DFT results

- Al0.0625Ga0.9375As0.5625Sb0.4375/In0.5Al0.5As0.9375Sb0.0625 on InP(001): HSE06 + spin-orbit coupling conduction-band edge of the second layer above that of the first layer 0.00216 eV, valence-band edge of the first layer above that of the second layer 0.500 eV, calculated Eg(first layer) 0.764 eV, calculated Eg(second layer) 1.27 eV
- La0.5Y0.5Al0.25Sc0.75O3/Sr0.5Ca0.5Hf0.25Ti0.75O3 interface, (001) orientation, at the in-plane lattice constant of CaZrO3: a dielectric-dependent hybrid + spin-orbit coupling (remark: this method failed a lab check: barrier for electrons) conduction-band edge of the second layer above that of the first layer -2.49 eV
- Ga0.625Al0.375As/AlAs interface, (001) orientation, at the in-plane lattice constant of GaAs: HSE06 + spin-orbit coupling conduction-band edge of the second layer above that of the first layer -0.210 eV, valence-band edge of the first layer above that of the second layer 0.369 eV, calculated Eg(first layer) 1.81 eV, calculated Eg(second layer) 1.97 eV
- Ge0.75Si0.25/Ge0.40625Si0.59375 interface, (001) orientation, at the in-plane lattice constant of Si0.71875Ge0.28125: HSE06 + spin-orbit coupling conduction-band edge of the second layer above that of the first layer -0.135 eV, valence-band edge of the first layer above that of the second layer 0.358 eV, calculated Eg(first layer) 0.744 eV, calculated Eg(second layer) 0.967 eV
- InP/Ga0.375In0.625P interface, (001) orientation, at the in-plane lattice constant of InP: HSE06 + spin-orbit coupling conduction-band edge of the second layer above that of the first layer 0.102 eV, valence-band edge of the first layer above that of the second layer -0.152 eV, calculated Eg(first layer) 1.38 eV, calculated Eg(second layer) 1.33 eV
- In0.3125Ga0.6875As/GaAs on In0.3125Ga0.6875As(001): HSE06 + spin-orbit coupling conduction-band edge of the second layer above that of the first layer 0.236 eV, valence-band edge of the first layer above that of the second layer -0.0753 eV, calculated Eg(first layer) 0.793 eV, calculated Eg(second layer) 0.954 eV
- GaSb/In0.625Ga0.375As0.4375Sb0.5625 interface, (001) orientation, at the in-plane lattice constant of GaSb: HSE06 + spin-orbit coupling conduction-band edge of the second layer above that of the first layer -0.578 eV, valence-band edge of the first layer above that of the second layer 0.136 eV, calculated Eg(first layer) 0.589 eV, calculated Eg(second layer) 0.147 eV
- Ga0.1875Al0.8125N/Al0.9375In0.0625N interface, (0001) orientation, at the in-plane lattice constant of AlN: HSE06 + spin-orbit coupling conduction-band edge of the second layer above that of the first layer -0.0942 eV, calculated Eg(first layer) 5.18 eV, calculated Eg(second layer) 4.97 eV
- In0.125Al0.875As/AlAs on In0.125Al0.875As(001): HSE06 + spin-orbit coupling conduction-band edge of the second layer above that of the first layer -0.0982 eV, valence-band edge of the first layer above that of the second layer 0.0656 eV, calculated Eg(first layer) 1.95 eV, calculated Eg(second layer) 1.91 eV
- GaN/Ga0.4375Al0.5625N interface, (0001) orientation, at the in-plane lattice constant of ZnO: HSE06 + spin-orbit coupling conduction-band edge of the second layer above that of the first layer 0.643 eV, calculated Eg(first layer) 3.04 eV, calculated Eg(second layer) 3.95 eV
- AlSb0.25P0.75/Ga0.6875In0.3125P interface, (001) orientation, at the in-plane lattice constant of GaAs: HSE06 + spin-orbit coupling conduction-band edge of the second layer above that of the first layer 0.371 eV, valence-band edge of the first layer above that of the second layer 0.0852 eV, calculated Eg(first layer) 1.50 eV, calculated Eg(second layer) 1.96 eV
- β-Ga2O3/β-Al1.25In0.25Ga0.5O3 interface, (010) orientation, at the in-plane lattice constant of β-Ga2O3: a dielectric-dependent hybrid + spin-orbit coupling conduction-band edge of the second layer above that of the first layer 0.751 eV, calculated Eg(first layer) 5.04 eV, calculated Eg(second layer) 5.92 eV
- Zn0.75Mg0.25Se/MgS on GaAs(001): HSE06 + spin-orbit coupling conduction-band edge of the second layer above that of the first layer 0.518 eV, valence-band edge of the first layer above that of the second layer 1.47 eV, calculated Eg(first layer) 2.54 eV, calculated Eg(second layer) 4.53 eV
- Al0.625In0.375N/GaN interface, (10−10) orientation, at the in-plane lattice constant of ZnO: HSE06 + spin-orbit coupling conduction-band edge of the second layer above that of the first layer 0.258 eV, calculated Eg(first layer) 2.91 eV, calculated Eg(second layer) 3.05 eV
- InAs/In0.1875Ga0.8125Sb on GaSb(110): HSE06 + spin-orbit coupling conduction-band edge of the second layer above that of the first layer 0.875 eV, valence-band edge of the first layer above that of the second layer -0.677 eV, calculated Eg(first layer) 0.253 eV, calculated Eg(second layer) 0.452 eV
- GaN/Ga0.5Al0.5N interface, (0001) orientation, at the in-plane lattice constant of ZnO: HSE06 + spin-orbit coupling conduction-band edge of the second layer above that of the first layer 0.552 eV, calculated Eg(first layer) 3.04 eV, calculated Eg(second layer) 3.86 eV
- β-Ga0.5Al1.5O3/β-Ga0.75Al1.25O3 interface, (001) orientation, at the in-plane lattice constant of β-Al0.5Ga1.5O3: a dielectric-dependent hybrid + spin-orbit coupling conduction-band edge of the second layer above that of the first layer -0.159 eV, calculated Eg(first layer) 6.75 eV, calculated Eg(second layer) 6.49 eV
- Ga0.6875In0.3125As/Ga0.125Al0.875As interface, (001) orientation, at the in-plane lattice constant of GaAs: HSE06 + spin-orbit coupling conduction-band edge of the second layer above that of the first layer 0.466 eV, valence-band edge of the first layer above that of the second layer 0.620 eV, calculated Eg(first layer) 0.878 eV, calculated Eg(second layer) 1.96 eV
- Ga0.3125Al0.6875P/In0.1875Al0.1875Ga0.625P interface, (001) orientation, at the in-plane lattice constant of Al0.625Ga0.375P: HSE06 + spin-orbit coupling conduction-band edge of the second layer above that of the first layer 0.240 eV, valence-band edge of the first layer above that of the second layer -0.371 eV, calculated Eg(first layer) 2.23 eV, calculated Eg(second layer) 2.10 eV
- K0.5Na0.5Ta0.5Nb0.5O3/Ba0.5Sr0.5TiO3 on SrTiO3(001): a dielectric-dependent hybrid + spin-orbit coupling (remark: this method failed a lab check: barrier for electrons) conduction-band edge of the second layer above that of the first layer 0.166 eV
- Ge/Ga0.9375Al0.0625As interface, (110) orientation, at the in-plane lattice constant of GaAs: HSE06 + spin-orbit coupling (remark: this method failed a lab check: barrier for electrons) conduction-band edge of the second layer above that of the first layer 0.0380 eV
- In0.3125Ga0.6875As0.9375P0.0625/InP interface, (001) orientation, at the in-plane lattice constant of In0.3125Ga0.6875As0.9375P0.0625: HSE06 + spin-orbit coupling conduction-band edge of the second layer above that of the first layer 0.177 eV, valence-band edge of the first layer above that of the second layer 0.366 eV, calculated Eg(first layer) 0.867 eV, calculated Eg(second layer) 1.41 eV
- β-Ga1.75Al0.25O3/β-Al0.75In0.5Ga0.75O3 interface, (010) orientation, at the in-plane lattice constant of β-Al1.25In0.5Ga0.25O3: a dielectric-dependent hybrid + spin-orbit coupling conduction-band edge of the second layer above that of the first layer -0.234 eV, calculated Eg(first layer) 5.20 eV, calculated Eg(second layer) 4.96 eV
- Ga0.8125In0.1875As/GaAs interface, (001) orientation, at the in-plane lattice constant of GaAs: HSE06 + spin-orbit coupling conduction-band edge of the second layer above that of the first layer 0.193 eV, valence-band edge of the first layer above that of the second layer 0.0940 eV, calculated Eg(first layer) 1.02 eV, calculated Eg(second layer) 1.30 eV